AlPtCa (P4/nmm), (100) slab, slab thickness = 10.5 Å; AM05; electronic DOS in a window of about ±0.2 eV centered on the Fermi energy 0.574 states/eV per atom